A sheet of Nb2WMo2S10 (space group Cm) (1 layer) was studied in HSEsol, where its work function equals 6.18 eV. A (100)-oriented surface of AuSn (space group #62) (thickness t = 4.3 Å) was studied in LDA, where its density of states N(E) averaged over approximately E_F ± 0.2 eV equals 0.509 states/eV per atom. Within PBEsol, TmPtP (space group #187) is found to have a density of states N(E) averaged over approximately E_F ± 0.2 eV of 3.432 states/eV per atom, a mean magnitude of the group velocity on the Fermi surface of 0.823 10⁵ m/s, a spin polarization P close to the Fermi level of -87.50 % and a largest on-site spin moment of 1.404 Bohr magnetons. Within r2SCAN+rVV10, Hf2Ta2Se7Te (space group #6) is found to have a density of states N(E) averaged over approximately E_F ± 0.4 eV of 0.360 states/eV per atom.